Computed values

[ωB97M-V//PBE0-D3(BJ)] gas-phase reaction Co(dmap)3 → Co(dmap)2 + dmap, dmap: 1-dimethylamino-2-propoxo (remark: not checked against measurements; a ground state's spin is unsure): bond dissociation enthalpy (BDE) at 298 K = 156.3 kJ/mol, reaction Gibbs energy, ΔrG, at T = 298 K and p = 1 bar = 92 kJ/mol, reaction Gibbs energy, ΔrG, at T = 500 K and p = 1 bar = 47 kJ/mol, reaction Gibbs energy, ΔrG, at T = 700 K and p = 1 bar = 2 kJ/mol
[ωB97M-V//ωB97X-D3(BJ)] gaseous SiEtF2, name: ethyldifluorosilicon (remark: not checked against measurements): IP_vert = 8.55 eV, IP_ad = 7.37 eV, vertical electron affinity = 1.01 eV, anion VDE = 2.22 eV
[HSE06 on r2SCAN geometries] amorphous indium gallium zinc oxide with an atomic ratio of In:Ga:Zn = 1:1:2, Ga atom (bonded to 4 O; to 5 O without the defect; 2.08 Å from the defect) at an O vacancy (charge +2; the missing O was bonded to 2 Ga and 1 Zn; nearest metals Ga at 2.1 Å, Zn at 2.4 Å, Zn at 3.1 Å, Ga at 3.2 Å and Zn at 3.5 Å) (remark: such values missed their lab check; a learned potential made the glass): ⁷¹Ga C_Q = 28.2 MHz
[HSE06 hybrid DFT] beta-silicon nitride (P6₃/m, #176), Ag_Si, spin-polarized, total moment 1 μB at charge state -2 and 0 μB at charge state -3 (remark: such barriers missed their lab check, and real ones can be far lower): classical barrier to electron trapping by the defect in charge state -2, from configuration-coordinate curves = 1.85 eV, Marcus barrier for electron capture in charge state -2 = 1.37 eV, Marcus hole-capture barrier, q = -3 = 2.46 eV
[r2SCAN meta-GGA] amorphous indium gallium zinc oxide with an atomic ratio of In:Ga:Zn = 2:3:1, O atom (bonded to 1 In and 2 Ga; 2.37 Å from the defect) at an O vacancy (charge +2; the missing O was bonded to 1 In and 2 Ga; nearest metals In at 2.1 Å, Ga at 2.3 Å, Ga at 2.5 Å, Ga at 2.6 Å and Ga at 3.5 Å) (remark: such values missed their lab check; a learned potential made the glass): ¹⁷O quadrupolar coupling constant C_Q = 5.68 MHz, asymmetry parameter η of the electric field gradient tensor = 0.27
[optB88-vdW//rev-vdW-DF2] HMe-amd adsorbed on Co/Si-terminated CoSi(100), HMe-amd: N,N'-dimethylacetamidine (remark: the same calculation in rev-vdW-DF2 missed its lab check): E_ads (negative if bound) = -1.91 eV, E_f [CH₄(g)/NH₃(g)/H₂(g) reference] = 2.58 eV
[RPBE//rev-vdW-DF2] SiBr₂Cl₂_ads → SiBrCl₂_ads + Br_ads on silicon-terminated TaSi₂(101̄2): apparent activation energy relative to the gas-phase reactant = 0.86 eV
[r2SCAN meta-GGA] an extra Ga atom in amorphous W2N, relaxed from the largest voids, mean over sites (remark: this method missed its lab check; a learned potential made the glass; some hops end in hardly any well; the glass settled further at some sites; single hops understate the barrier to diffusion): energy barrier of the most facile single hop = 1.11 eV, dissolution energy at the saddle point of the lowest-barrier hop, relative to bulk Ga = 1.41 eV
[LAK on r2SCAN geometries] amorphous indium gallium zinc oxide with an atomic ratio of In:Ga:Zn = 2:2:1, O atom (of a hydroxyl; neighbours In at 2.17 Å (which has 6 O), In at 2.26 Å (5 O), In at 2.46 Å (6 O); H at 0.988 Å; 0.99 Å from the defect) at interstitial H (charge -1; as a hydroxyl; nearest metals Zn at 2.5 Å, In at 2.6 Å, In at 2.6 Å, Zn at 2.9 Å and Ga at 3.0 Å) (remark: such values missed their lab check; a learned potential made the glass; metals trap two of the electrons, and in HSE06 such forms are almost never as stable as charge +1; includes a lasting rearrangement of the glass): ¹⁷O quadrupolar coupling constant C_Q = -5.91 MHz, asymmetry parameter η of the electric field gradient tensor = 0.67
[binary-encounter-Bethe (BEB) theory on Hartree-Fock orbitals with an ωB97M-V threshold] gaseous HfI, name: hafnium monoiodide (remark: not checked against measurements; its ionization threshold is unsure; Hartree-Fock's electronic state may differ from DFT's): σ_ion (total, electron impact, 50 eV) = 11.3 Å², σ_ion (total, electron impact, 70 eV) = 10.9 Å², σ_ion (total, electron impact, 100 eV) = 9.85 Å², σ_ion (total, electron impact, 200 eV) = 7.10 Å², σ_ion (total, electron impact, 500 eV) = 3.90 Å², σ_ion (total, electron impact, 1000 eV) = 2.31 Å²
[r2SCAN+rVV10] Ir(111) with a quarter monolayer of O adsorbed at fcc hollows in a (2×2) pattern, N atom (bonded to 2 H and C, and to Ir of the surface) of intact adsorbed aniline, at a coverage of 0.98/nm² (remark: a bond of the surface opens): N-H bond distance = 1.02 Å, N-C bond distance = 1.44 Å, nitrogen–iridium bond distance to the surface = 2.14 Å, height relative to the topmost heavy atom of the surface before adsorption = 1.0 Å
[HSE06 hybrid DFT] nitrided SiO₂ film on the polar 4H-SiC surfaces, C atom (bonded to 4 Si at 1.88 to 1.93 Å; 0.7 Å into the 4H-SiC from the interface at the C face (000-1) of 4H-SiC) in a stack (remark: one small model of the interface): IAO-derived net atomic charge q(C) in the ground state = -1.10 e
[PW6B95-D3(BJ)//ωB97X-D3(BJ)] gas-phase ligand exchange WH2Cp2 + Al(CH3)3 → WH2(CH3)Cp + Al(CH3)2Cp (remark: not checked against measurements; the saddle lies below the separated products; part of the path wasn't followed, so the barrier may be higher): activation enthalpy ΔH‡ at 298 K for the singlet pathway from isolated reactants = 132.7 kJ/mol
[transition-state theory on r2SCAN+rVV10] Ru (0001), bare, reaction Hf(NEtMe)4 → C12H31HfN4* + H* (by C-H scission; Hf(NEtMe)4 = tetrakis(ethylmethylamido)hafnium) at a full inhibitor layer of aniline (bound by aniline → C6H6N* + ½ H2; 1.9 per nm²), in-plane cell area 1.57 nm², pressure of the gas 10 Pa (remark: not checked against measurements; with estimated vibrations): log10 of the pre-exponential factor for the reaction from the adsorbed state in s⁻¹ at 250 °C = 9.7, log10 k_fwd (k_fwd in s⁻¹, adsorbed reactant) at 250 °C = 3.8
[HSE06 + Boltzmann transport with a constant relaxation time] Ca1 Ge1 H1 Ni1 (P4/nmm, #129), at the r2SCAN equilibrium geometry (remark: the same calculation in r2SCAN missed its lab check on Hall coefficients for a constant mean free path; so anisotropic that a polycrystal's value can lie far from the mean): 295 K ordinary Hall coeff. (low field, B along a, − for electrons, + for holes) = 1.76 ×10⁻¹⁰ m³/C, RH (ordinary, B → 0, B ∥ c, T = 295 K, negative if electron-like) = -0.726 ×10⁻¹⁰ m³/C, 295 K ordinary Hall coeff. (low field, avg. over directions, − for electrons, + for holes) = 0.930 ×10⁻¹⁰ m³/C
[ωB97M-V//ωB97X-D3(BJ)] gas-phase dissociation InMeI2⁻ → InMeI + I⁻ (remark: not checked against measurements): fragmentation energy at 0 K = 1.61 eV
[HSE06 hybrid DFT] diamond cubic silicon, Feᵢ, charge 0, spin 1, about Td symmetry, nucleus: Fe with 10 Si at 2.39 to 2.74 Å, part of the defect and with the most spin (remark: transition-metal guests' couplings missed their lab check; the orbital term is left out, and may be large): ⁵⁷Fe hyperfine principal value of smallest magnitude = -21.3 MHz, ⁵⁷Fe hyperfine principal value of intermediate magnitude = -21.3 MHz, largest-magnitude principal value of the ⁵⁷Fe hyperfine tensor = -21.3 MHz, core spin-polarisation part of the isotropic HFCC a_iso of ⁵⁷Fe = -37.9 MHz
[r2SCAN meta-GGA] low-density a-InGaZnO₄ (ρ = 5.24 g/cm³), Zn atom (bonded to 4 O; 2.57 Å from the defect) at interstitial H (charge +1; as a hydroxyl; nearest metals Zn at 2.5 Å, Zn at 2.6 Å, Zn at 2.6 Å, In at 2.7 Å and In at 3.2 Å) (remark: such values missed their lab check; a learned potential made the glass; includes a lasting rearrangement of the glass): ⁶⁷Zn quadrupole coupling constant (C_Q) = -22.0 MHz, asymmetry parameter η of the electric field gradient tensor = 0.59
[optB88-vdW//rev-vdW-DF2] scission of CH₂CH* into CH₂C* and H* on the (011) face of IrSi terminated by Si (axes b < a < c) (remark: the same calculation in rev-vdW-DF2 missed its lab check): activation barrier relative to the adsorbed reactant = 1.36 eV
[rev-vdW-DF2//r2SCAN+rVV10] HfCp2Me2 adsorbed on α-cristobalite SiO2(101) with 2.4 OSiMe3 and 2.4 OH per nm², 0.61 intact molecules per nm² (remark: not checked against measurements; one of several forms of this termination): adsorption energy E_ads (negative = exothermic) = -0.49 eV
[LDA + Kubo-Greenwood on PBEsol geometries] nickel monosilicide (NiSi) (Pnma, #62), random substitution of silicon by germanium, mean over directions with stationary atoms, defect-to-lattice-site ratio 12.0:100, or 24% of the silicon positions (remark: not checked against measurements; the extrapolation to zero broadening is over 20% unsure; may be somewhat high, as the method gives the perfect crystal a resistivity too): electrical resistivity in the T → 0 limit = 5.2 μΩ-cm, specific residual resistivity of the defects ρ0/c = 0.43 μΩ cm per % of sites
[ωB97X-D3(BJ)] gaseous AlH2(hmds), name: (bis(trimethylsilyl)amido)dihydridoaluminium: ZPE = 6.656 eV
[r2SCAN meta-GGA] cobalt disilicide (CoSi₂) (Fm3̄m, #225), unsupported (111) film with a thickness of 3.07 nm, made, 30 atomic planes, both surfaces ending in Si 0.77 Å above the adjacent Co plane as cut, ordered H overlayer adsorbed on the upper surface at 8.2 atoms nm⁻², current in the [101̄] direction at 300 K, from atomic-sphere projections: relative contribution of atomic layer 30 from the top (silicon) to the ballistic conductance = 2.0 %
[HSE06 ΔSCF on r2SCAN+rVV10 geometries] monoclinic HfO₂(1̄11) hydroxylated to 2.3 bridged and 2.3 terminal OH groups/nm², C atom (in C3H7Cl2Si; bonded to 3 H and C) of the adsorbed product of the step O-H* + Si(nPr)Cl3 → O-Si(nPr)Cl2* + HCl, at a coverage of 0.76/nm² (remark: its lab check passed, but had no case like this; the product may have lower forms): C 1s binding energy (referenced to the vacuum level of the adsorbate-free surface, calibrated to one measured line) = 289.47 eV